Computed values

At the r2SCAN+rVV10 level, the reaction N(surface) + 3/2 Cl2(g) → 3 Cl(surface) + 1/2 N2(g) on initially bare AlN(10-10), after replacing 4.3 N per nm² by 3 Cl each (0.93 nm² cell) (remark: not checked against measurements; a rebuilt layer, which a real surface needn't reach) shows a mean reaction energy (from zero up to this coverage) of -5.63 eV.
According to RPBE//r2SCAN+rVV10, the reaction OH(surface) + HF(g) → F(surface) + H2O(g) on hydroxylated monoclinic HfO₂(1̄11) surface bearing 2.3 terminal OH/nm² and 2.3 bridging OH/nm², after 3.1 OH/nm² were substituted by F (periodic surface cell, 1.31 nm² in area) (remark: not checked against measurements) has a mean reaction energy (from zero up to this coverage) of -0.55 eV and a mean reaction energy (from 1.5 per nm² up to this coverage) of -0.49 eV.